[DFT (LDA)] monoclinic Ag3 Ni2 Pd5 (space group Pm, #6) (remark: doubtful: it includes the strain energy of another functional's geometry): energy of mixing from Pd4Ni and Ag4Ni in the R-3m structure = -2.820 meV/atom